Calculated properties

Within DFT (PBEsol), the point defect Oᵢ in Cu₃Al (Pmmn) (a < b setting) (remark: not checked against measurements) is found to have a ΔE_f relative to the most stable O site (Cu-rich limit set by E_f = 0 for a native defect) of 0.00 eV, a ΔE_f relative to the most stable O site (Al-rich limit set by E_f = 0 for a native defect) of 0.06 eV and a defect formation energy relative to the lowest-energy O site, with chemical potentials halfway between their extremes of 0.00 eV.
Within r2SCAN meta-GGA, Mo on Ta's site in amorphous Cu50Ta50 (mean over sites) (remark: not checked against measurements; a learned potential made the glass; only 2 sites gave a value) is found to have a substitutional formation energy referenced to bulk Mo and bulk Ta of 0.08 eV.